Calculated properties

Task: estimate the transition-state theory on HSE06-D3(BJ)//r²SCAN+rVV10 with a ωB97M-V cluster correction result for the reaction SnCl2(g) + H* → SnHCl2* (insertion in a surface bond) at a surface Ge atom on Ge(001)-(2×1)-H surface (2.56 nm² supercell) (remark: not checked against measurements; a lower path may exist).
Answer: log10 of the rate in s⁻¹ per unoccupied site for gas-phase reactant at 1 Torr crossing the barrier at 300 °C -5.9, log10 of the rate in s⁻¹ per unoccupied site for gas-phase reactant at 1 Torr crossing the barrier at 400 °C -4.8, log10 of the rate in s⁻¹ per unoccupied site for gas-phase reactant at 1 Torr crossing the barrier at 500 °C -3.9, base-10 logarithm of the rate constant (s⁻¹) at 300 °C, with the adsorbed state as the initial state -0.9, base-10 logarithm of the rate constant (s⁻¹) at 400 °C, with the adsorbed state as the initial state 1.2 and base-10 logarithm of the rate constant (s⁻¹) at 500 °C, with the adsorbed state as the initial state 2.7

Task: estimate the transition-state theory on HSE06-D3(BJ)//r²SCAN+rVV10 with a CCSD(T) cluster correction result for the etch step (*Si)2(*SiH)Si• + CH3F(g) → (*Si)2(*SiH)SiF + CH3(g) (the dangling bond taking F from CH3F) on silicon (100) surface in the 2×1 reconstruction with one hydrogen atom at each end of every dimer (cell area 1.18 nm²) (remark: this method missed its lab check on barriers; semilocal DFT tends to lower or remove radicals' barriers).
Answer: log10 of the forward rate per vacant site (s⁻¹) from the gas at a reactant partial pressure of 1 Torr and 25 °C -12.0, log10 of the forward rate per vacant site (s⁻¹) from the gas at a reactant partial pressure of 1 Torr and 250 °C -5.1, log10 of the forward rate per vacant site (s⁻¹) from the gas at a reactant partial pressure of 1 Torr and 600 °C -1.3, log10 of the forward rate constant (s⁻¹) at 25 °C, starting from the adsorbed reactant -5.2 and log10 of the forward rate constant (s⁻¹) at 250 °C, starting from the adsorbed reactant 2.5

Task: estimate the transition-state theory on HSE06-D3(BJ)//r²SCAN+rVV10 with a CCSD(T) cluster correction result for the etch step (*O)SiF3 + Cl2(g) → *OCl + SiClF3(g) (Cl2 breaking the last Si-O back bond; once the site has reacted with 2 HF) on α-cristobalite SiO<sub>2</sub> (101) slab, NH<sub>2</sub> coverage 4.9 nm⁻² (cell area 1.63 nm²) (remark: r2SCAN+rVV10 missed its lab check on barriers; a lower path may exist; the surface is metastable, as it has a lower form).
Answer: log10 of the forward rate per vacant site (s⁻¹) from the gas at a reactant partial pressure of 1 Torr and 25 °C -54.4, log10 of the forward rate per vacant site (s⁻¹) from the gas at a reactant partial pressure of 1 Torr and 250 °C -30.2, log10 of the forward rate per vacant site (s⁻¹) from the gas at a reactant partial pressure of 1 Torr and 600 °C -17.2, log10 of the forward rate constant (s⁻¹) at 25 °C, starting from the adsorbed reactant -50.9, log10 of the forward rate constant (s⁻¹) at 250 °C, starting from the adsorbed reactant -23.8 and log10 of the forward rate constant (s⁻¹) at 600 °C, starting from the adsorbed reactant -9.4

Q: What does transition-state theory on r²SCAN+rVV10 give for the reaction H2(g) + C2H5* → H* + C2H6(g) (exchange with a surface group; the molecule's H atom bonds to the surface group's C atom, and the rest of the molecule stays on the surface) at a surface In atom on otherwise bare InN(10-10) (neighbouring N capped by H, 1.61 nm² simulation cell) (remark: not checked against measurements)?
A: The log10 of the rate in s⁻¹ per unoccupied site for gas-phase reactant at 1 Torr crossing the barrier at 400 °C is -3.3, the log10 of the rate in s⁻¹ per unoccupied site for gas-phase reactant at 1 Torr crossing the barrier at 550 °C is -2.0 and the log10 of the rate in s⁻¹ per unoccupied site for gas-phase reactant at 1 Torr crossing the barrier at 700 °C is -1.1.